Computed values

## Co2Fe (space group #12), (001) face, 7.9 Å film
EAM (force field) results
surface energy per unit area: 2.3 J m-2

## CdBaOS (space group #186), (11-20) face, 6.3 Å film
PBEsol+D3 results
remark: doubtful: it includes the strain energy of another functional's geometry
surface energy per unit area: 0.8 J m-2

## HT-PtTiGe, (010) face, 7.7 Å film
MS-PBEl results
remark: doubtful: it includes the strain energy of another functional's geometry
surface energy per unit area: 2.0 J m-2

## Al6Ni (space group #148), (10-11) face, 13.8 Å film
PBEsol results
surface energy per unit area: 1.2 J m-2

## La3B2N4 (space group #71), (100) face, 5.4 Å film
HSEsol+SOC results
remark: doubtful: it includes the strain energy of another functional's geometry
surface energy per unit area: 1.4 J m-2

## GaRhLa (space group #129), (100) face, 4.3 Å film
mBEEF results
remark: doubtful: it includes the strain energy of another functional's geometry
surface energy per unit area: 1.0 J m-2

## Ag3Au2 (space group #71), (010) face, 8.2 Å film
MS-B86bl results
remark: doubtful: it includes the strain energy of another functional's geometry
surface energy per unit area: 0.9 J m-2

## InZnAgTi (space group #99), (110) face, 8.4 Å film
r2SCAN+SOC results
remark: doubtful: it includes the strain energy of another functional's geometry
surface energy per unit area: 1.2 J m-2

## CuPt3 (space group #166), (10-10) face, 4.7 Å film
HSE06 results
remark: doubtful: it includes the strain energy of another functional's geometry
surface energy per unit area: 1.9 J m-2

## AgAlO2 (space group I-42d), (110) surface, 7.0 Å film
HISS results
remark: doubtful: it includes the strain energy of another functional's geometry
surface energy per unit area: 1.4 J m-2

## GaCoTi2 (space group #123), (110) face, 5.9 Å film
HSE06 results
remark: doubtful: it includes the strain energy of another functional's geometry
surface energy per unit area: 1.8 J m-2

## AlGaAu2Ca (space group #119), (100) face, 6.2 Å film
HSE06 results
remark: doubtful: it includes the strain energy of another functional's geometry
surface energy per unit area: 1.0 J m-2

## Au2SrSiSe4 (space group #23), (100) face, 13.1 Å film
HISS results
remark: doubtful: it includes the strain energy of another functional's geometry
surface energy per unit area: 0.4 J m-2

## MoCo5Pt6 (space group Immm), (001) surface, 5.7 Å film
r2SCAN results
remark: doubtful: it includes the strain energy of another functional's geometry
surface energy per unit area: 2.2 J m-2

## Ta3Ru4Al (space group R-3m), (11-20) surface, 6.6 Å film
MACE-MPA-0 (machine-learned potential) results
surface energy per unit area: 2.0 J m-2

## Na2PdH6 (space group Fm-3m), (111) surface, 8.3 Å film
PBEsol results
surface energy per unit area: 0.2 J m-2